Simulation summary

At the PBEsol level, Ag₃As (space group P6₃cm) shows a density of electronic states g(E) within roughly 0.4 eV on either side of the Fermi level of 0.244 states/eV per atom.
At the r²SCAN level, Hf3CN2 (space group P6322) (+2.4% biaxial strain in the (0001) plane, other dimensions held) shows a density of electronic states g(E) within roughly 0.4 eV on either side of the Fermi level of 0.263 states/eV per atom, an elastic strain energy of 27.86 meV atom⁻¹ and a mean in-plane normal stress in the tension-positive convention of 15.24 GPa.
At the SCAN level, TiCo₆Ge₆ (space group P6/mmm) shows a density of electronic states g(E) within roughly 0.4 eV on either side of the Fermi level of 0.588 states/eV per atom.
At the SCAN level, Mo₁₂Pt₂AgAl (space group P2/m) ((010) biaxial strain, ε = -1%) shows a density of electronic states g(E) within roughly 0.4 eV on either side of the Fermi level of 0.748 states/eV per atom, an elastic strain energy of 4.594 meV atom⁻¹ and a mean in-plane normal stress in the tension-positive convention of -5.460 GPa.
At the LDA level, TaVNbCN2 (space group Amm2) (-3% biaxial strain in the (010) plane) shows a density of electronic states g(E) within roughly 0.4 eV on either side of the Fermi level of 0.337 states/eV per atom.
At the r²SCAN level, Cu₃Ti₄O₁₂ (space group Im3̄) (using the Cu₃Sn₄O₁₂ cell parameters) shows a density of electronic states g(E) within roughly 0.4 eV on either side of the Fermi level of 0.331 states/eV per atom.
According to PBE+D2, AlB₅P₆ (space group Amm2) has a density of electronic states g(E) within roughly 0.4 eV on either side of the Fermi level of 0.061 states/eV per atom.
According to TPSS, TiVO₄ (space group P2₁/c) ((001) biaxial strain, ε = -1%) has a density of electronic states g(E) within roughly 0.4 eV on either side of the Fermi level of 0.339 states/eV per atom, a spin polarization near EF of 97.10 % and a highest spin magnetic moment among all atomic sites of 0.958 Bohr magnetons.
At the PBEsol level, NbSiO₄ (space group P2) (remark: doubtful) shows a density of electronic states g(E) within roughly 0.4 eV on either side of the Fermi level of 0.356 states/eV per atom.
At the PBE level, RuIr₂VO₈ (space group Cmm2) (using the RuIr₂NbO₈ cell parameters) shows a density of electronic states g(E) within roughly 0.4 eV on either side of the Fermi level of 0.578 states/eV per atom, a spin polarization near EF of 15.35 % and a highest spin magnetic moment among all atomic sites of 0.607 Bohr magnetons.
According to LDA, NbMoS3Se (space group P3m1) (at 3 GPa) has a density of electronic states g(E) within roughly 0.4 eV on either side of the Fermi level of 0.362 states/eV per atom.
According to PBE+D3(BJ), TaNbS₄ (space group P3̄m1) (-1.2% uniaxial strain parallel to [11̄00]) has a density of electronic states g(E) within roughly 0.4 eV on either side of the Fermi level of 0.461 states/eV per atom, an elastic strain energy of 1.514 meV atom⁻¹ and an axial stress under uniaxial loading (tensile positive) of -2.059 GPa.
According to PBE, Ag₉InSnBi (space group Amm2) (-0.75% uniaxial strain parallel to [100]) has a density of electronic states g(E) within roughly 0.4 eV on either side of the Fermi level of 0.276 states/eV per atom.
According to optB86b-vdW, Sc3Co2Ge3 (space group Cmcm) (-1% biaxial strain in the (001) plane) has a density of electronic states g(E) within roughly 0.4 eV on either side of the Fermi level of 0.668 states/eV per atom.
According to PBE, NiFe (space group Pmmn) has a density of electronic states g(E) within roughly 0.4 eV on either side of the Fermi level of 0.999 states/eV per atom, a spin polarization near EF of -40.61 % and a highest spin magnetic moment among all atomic sites of 2.527 Bohr magnetons. Measurements on Fe0.5Ni0.5 (alloy, Fm-3m) find an ordered moment of 2.6 μB (for Fe, neutron diffraction and magnetometry).
At the PBE level, CrN (space group I4/mmm) (remark: doubtful) shows a density of electronic states g(E) within roughly 0.4 eV on either side of the Fermi level of 0.503 states/eV per atom.